DFT results

Compound	Symmetry	Case	Functional	Remark	Result
Ti4N	Pm-3m	-	r2SCAN meta-GGA	-	VRH Poisson's ratio 0.274; isotropic aggregate VP 7.756 km s⁻¹; polycrystalline transverse sound velocity 4.330 km s⁻¹; Debye characteristic temperature from elastic data 590.2 K
LaFeAl2O6	R3	point defect F_O (site 1 of 2), with 16.7% fluorine	LDA+U	not the ground state	net spin magnetisation per cell 4 Bohr magnetons; maximum site-projected spin moment 3.691 Bohr magnetons
MoSi2-type Au2Al	I4/mmm	Fe substituting for Al, 1 in 9	r²SCAN+rVV10	-	ΔE_sub 1.00 eV
SrMg3Cu	P21/m	(001)-oriented surface, 13.7 Å thin film	r2SCAN meta-GGA	-	surface energy σ 0.73 J m⁻²
SrLa2	I4/mmm	-	OFR2	doubtful: it includes the strain energy of another functional's geometry	formation enthalpy 0.08 eV/atom
Ba2Zn6In	P-3m1	-	DFT (PBEsol)	-	formation enthalpy -0.18 eV/atom
Ti2Ta5Nb	I4/mmm	-	r²SCAN+SOC	-	DOS near EF (about ±0.4 eV) 1.437 states/eV per atom
IrPtGe2	P21/m	-	PET-MAD-S 1.6 (machine-learned potential)	-	lowest ω_opt(Γ) (< 0 if imaginary) 58.45 cm^-1
PtNi2Cu3	Pm	-	DFT (PBEsol)	-	volume per atom 11.7 Å³/atom
Cr2GaC (chromium gallium carbide)	R-3m	-	DFT (PBEsol)	-	net magnetization 0.37 μB per atom
ScCu2Al3	P6/mmm	-	DFT (PBEsol)	-	stiffness matrix element C33 235.6 GPa; stiffness matrix element C44 82.73 GPa; VRH Poisson's ratio 0.214
La3PtTe2	-	film, in (100) orientation,, thickness: approx. 9 Å, indexing: ordered cell, substitution: Se for outermost Te	MS1	-	work function Φ 2.69 eV